Calculated properties

Formula & System & Theory & Remark & Initial-state gallium 1s core-electron binding energy minus its mean value in the film without defects [eV] \\
\hline
low-density a-InGaZnO$_4$ (ρ = 5.24 g/cm³) & Ga atom (neighbours O at 1.83, 1.83, 1.85 and 1.92 Å; nearest metal Zn at 3.02 Å), defect-free, quenched sample 6 & r2SCAN meta-GGA & not checked against measurements; a learned potential made the glass & -0.13 \\